## GaN (P63mc, no. 186), decohesion at a (10-10) layer of aluminum atoms substituting for gallium, wurtzite structure, 1.51 Al per nm² or 1 per 4 primitive cells of the plane, neutral cell, cut between atomic planes 1.84 Å apart, with Ga and N outermost on both sides
HSE06 on r2SCAN geometries results
remark: not checked against measurements
change in the relaxed work of separation per Al atom (its segregation energy from the crystal to the new surface, negative if it embrittles): -0.09 eV
relative change in the relaxed work of separation (from the pure crystal's): -0.6 %
relaxed work of separation (both faces together): 3.56 J/m²